At the r2SCAN level, BAl₂InN₃P [No. 38] shows an energy of mixing from BAl3N3P and BIn3N3P in the Amm2 structure of -19.19 meV/atom.
At the HSE06 level, BAlIn₂N₃P [No. 38] (remark: doubtful: it includes the strain energy of another functional's geometry) shows an energy of mixing from BAl3N3P and BIn3N3P in the Amm2 structure of 64.12 meV/atom.